Computed values

r²SCAN on r²SCAN+rVV10 geometries run on freestanding HfO₂ membrane with (100) faces and 6 cation layers, derived from the antipolar orthorhombic Pbca polymorph, hkl in the 10.0 × 5.2 × 5.0 Å cell setting, 2 NH₃/26 Å² adsorbed on each face (remark: not checked against measurements; sensitive to the arrangement of H) finished: magnitude of the difference between its faces' vacuum levels = 0.00 eV
r²SCAN run on amorphous mixed oxide of indium, gallium and zinc in the atomic proportions 1:3:2, O atom (bonded to 3 Ga; 3.56 Å from the defect) at an O vacancy holding one H (charge +1; as H on metal; the missing O was bonded to 1 In and 2 Ga; nearest metals Ga at 1.9 Å, Ga at 1.9 Å, In at 2.7 Å, Zn at 3.4 Å and In at 3.5 Å) (remark: not checked against measurements; a learned potential made the glass; without the cell's charged background, about 0.2 eV higher per unit of positive charge; with the core hole its sign may differ) finished: initial-state O 1s binding-energy shift (relative to its element's mean in the defect-free film) = 0.27 eV, initial-state O 1s binding-energy shift (relative to the same atom without the defect) = -0.06 eV